Computed values

K2TaNbO6 [Fm-3m], Ru_Ta center, 1 in 4; DFT (PBE); total spin moment ms of the cell: 3.001 μ_B
pretulite (scandium orthophosphate), Si_P center, 1 in 6; DFT (PBE) (remark: doubtful: the moment doesn't fit the electron count, so bands are partly filled on this k-mesh); total spin moment ms of the cell: 0.862 μ_B; largest single-site spin moment (m_max): 0.116 μ_B
ordered Al1.5Ga0.5O3 [Cm], neutral V_Al center (site 2 of 3), 30-atom cell; DFT (PBE); total spin moment ms of the cell: 3 μ_B; largest single-site spin moment (m_max): 0.633 μ_B
wurtzite CuI [P63mc], Mn substituting for Cu, 1 in 18; LAK (remark: doubtful: the moment doesn't fit the electron count, so bands are partly filled on this k-mesh); total spin moment ms of the cell: 4.25 μ_B; largest single-site spin moment (m_max): 3.853 μ_B
MgCdSSe [P3m1], neutral Mg vacancy, 36-atom cell; HSE03 (remark: doubtful); total spin moment ms of the cell: 2 μ_B
Cd2HgZn2S5 [R3m], neutral V_Cd center (site 2 of 2), 30-atom cell; DFT (r2SCAN) (remark: doubtful: the moment doesn't fit the electron count, so bands are partly filled on this k-mesh); total spin moment ms of the cell: 1 μ_B; largest single-site spin moment (m_max): 0.203 μ_B
SrCa2F6 [I4/mmm], neutral V_F center (10-fold site), 36-atom cell; DFT (r2SCAN); total spin moment ms of the cell: 1 μ_B; largest single-site spin moment (m_max): 0.027 μ_B
ordered MoS0.5Se1.5 [P3m1], neutral V_Mo center (next to 3 S and 3 Se), 24-atom cell; DFT-LDA (remark: doubtful); total spin moment ms of the cell: 0.375 μ_B; largest single-site spin moment (m_max): 0.033 μ_B
gamma-lithium metaaluminate, neutral V_Al center, 32-atom cell; DFT (PBEsol); total spin moment ms of the cell: 3 μ_B; largest single-site spin moment (m_max): 0.516 μ_B
Al2TaNbO8 [Pnc2], neutral V_Al center (site 2 of 2), 48-atom cell; r2SCAN+D3(BJ)-ATM; total spin moment ms of the cell: 3 μ_B; largest single-site spin moment (m_max): 0.693 μ_B
AlN [F-43m], neutral N vacancy, 32-atom cell; DFT (PBE) (remark: doubtful: the moment doesn't fit the electron count, so bands are partly filled on this k-mesh); total spin moment ms of the cell: 0.718 μ_B; largest single-site spin moment (m_max): 0.016 μ_B
SiO2 [P6322], neutral Li interstitial, 36-atom cell; DFT (PBE) (remark: doubtful); total spin moment ms of the cell: 0.333 μ_B; largest single-site spin moment (m_max): 0.020 μ_B
InGaO3 [R-3], neutral V_Ga center, 40-atom cell; DFT (PBE); total spin moment ms of the cell: 2.999 μ_B; largest single-site spin moment (m_max): 0.401 μ_B
cubic perovskite potassium manganese trifluoride [Pm-3m], Ni_Mn center, 1 in 8; DFT (PBE); total spin moment ms of the cell: 3 μ_B; largest single-site spin moment (m_max): 4.473 μ_B
HfTiGe2Te8 [Cm], neutral V_Ge center (next to 3 Te and 1 Ti), 36-atom cell; r2SCAN+rVV10 (remark: doubtful: the moment doesn't fit the electron count, so bands are partly filled on this k-mesh); total spin moment ms of the cell: 1.348 μ_B; largest single-site spin moment (m_max): 0.281 μ_B
ordered Sb2S1.5Te1.5, Br_S center (5-fold site) in a sheet, 1 in 6; DFT (r2SCAN) (remark: doubtful); total spin moment ms of the cell: 0.209 μ_B; largest single-site spin moment (m_max): 0.017 μ_B
GaAlP2 [R3m], Cd substituting for Al (site 2 of 2), 1 in 8; DFT-LDA (remark: doubtful); total spin moment ms of the cell: 0.491 μ_B; largest single-site spin moment (m_max): 0.045 μ_B
Li2VAlO4 [P2/m], Sn_Al center, 1 in 4; DFT (PBE); total spin moment ms of the cell: 9 μ_B; largest single-site spin moment (m_max): 1.998 μ_B
BN (boron nitride), C_N center in a sheet, 1 in 16; vdW-DF-C09; total spin moment ms of the cell: 1 μ_B; largest single-site spin moment (m_max): 0.446 μ_B
WMoSe3Te [P3m1], neutral Mo vacancy (next to 6 Se), 36-atom cell; SCAN (remark: doubtful: the moment doesn't fit the electron count, so bands are partly filled on this k-mesh); total spin moment ms of the cell: 1.123 μ_B; largest single-site spin moment (m_max): 0.132 μ_B
NaAuF4 (sodium tetrafluoroaurate) [I4/mcm], neutral V_F center, 24-atom cell; DFT (PBEsol); total spin moment ms of the cell: 0.999 μ_B; largest single-site spin moment (m_max): 0.517 μ_B
TiNbCo4 [F-43m], W substituting for Nb, 1 in 4; DFT (PBE) (remark: doubtful); total spin moment ms of the cell: 6.07 μ_B
Ta2NbVO10 [Pm], N substituting for O (site 2 of 10), 5% N; DFT (PBE); total spin moment ms of the cell: 1 μ_B; largest single-site spin moment (m_max): 0.515 μ_B
SbI3Cl8 [P-1], O_Cl center (site 2 of 4), 1 in 24; r2SCAN+D3(BJ); total spin moment ms of the cell: 1 μ_B; largest single-site spin moment (m_max): 0.409 μ_B
In3GaN4 [Pm], Pb substituting for In (site 3 of 3), 16.7% Pb; DFT (PBE) (remark: doubtful); total spin moment ms of the cell: 0.091 μ_B; largest single-site spin moment (m_max): 0.019 μ_B
InHF2 [P4/mmm], neutral H_i center, 32-atom cell; HSE06@PBE; total spin moment ms of the cell: 1 μ_B; largest single-site spin moment (m_max): 0.264 μ_B
ordered Mg0.4Zn0.6O [Cm], Cu_Zn center (site 3 of 3), 1 in 9; PBEsol+U; total spin moment ms of the cell: 1 μ_B; largest single-site spin moment (m_max): 0.713 μ_B
ordered In0.8Ga0.2As [Cm], neutral As_In center (site 2 of 2), 30-atom cell; WC; total spin moment ms of the cell: 0.003 μ_B; largest single-site spin moment (m_max): 0.001 μ_B
MgGeN2 (magnesium germanium nitride) [R3m], C_N center (next to 1 Ge), 1 in 32; PBE+D3(BJ) (remark: doubtful: the moment doesn't fit the electron count, so bands are partly filled on this k-mesh); total spin moment ms of the cell: 1.249 μ_B; largest single-site spin moment (m_max): 0.399 μ_B
low-temperature trilithium arsenate, N_O center (site 3 of 3), 1 in 16; DFT (r2SCAN); total spin moment ms of the cell: 1 μ_B; largest single-site spin moment (m_max): 0.574 μ_B
GeSi2N4 [Pm], neutral V_Si center (site 4 of 4), 28-atom cell; PBE+D3(BJ) (remark: doubtful); total spin moment ms of the cell: 0.367 μ_B; largest single-site spin moment (m_max): 0.082 μ_B
ordered Zr0.25Ti0.75O2 [Pm], neutral Ti_i center, 24-atom cell; PBE+U; total spin moment ms of the cell: 2 μ_B; largest single-site spin moment (m_max): 0.939 μ_B